Q: What does MN12-SX give for Fr2SbAs2 (No. 12)?
A: The calculated band-gap energy is 0.67 eV.

Task: estimate the HSE06 hybrid DFT result for Co3RuLa2 (No. 194).
Answer: calculated band-gap energy 0.00 eV